First-principles data

AlMgY (space group P-62m) by DFT-r2SCAN (remark: metallic, and in good metals electrons carry most of the heat) => Wiedemann–Franz electronic thermal conductivity at 300 K 21 W/m-K, B/G 1.26, P-wave velocity V_P 6.15 km/s, transverse wave speed c_T 3.81 km/s, average elastic wave velocity v_m 4.21 km/s, Θ_D 436 K, minimum phonon thermal conductivity 0.93 W/m-K